Calculated properties

RuZrN (P4/nmm, no. 129)
functional: r2SCAN meta-GGA
E_form: -1.1 eV per atom

Zn2Cu6N (Fm-3m, no. 225)
functional: PET-OMat-S (machine-learned potential)
E_form: 0.1 eV per atom

YNi4Ge (Cmmm)
functional: PET-OMat-S (machine-learned potential)
E_form: -0.5 eV per atom

Sc6N3SO2 (C2/m, no. 12)
functional: HSE06 hybrid DFT
E_form: -2.4 eV per atom